Computed values

gaseous Ni(CO), name: carbonylnickel by CCSD(T)//ωB97X-D3(BJ) => adiabatic electron affinity 0.70 eV
gaseous NbCl3(NEtMe), name: trichloro(ethylmethylamido)niobium by ωB97M-V//ωB97X-D3(BJ) (remark: not checked against measurements) => adiabatic electron affinity 1.77 eV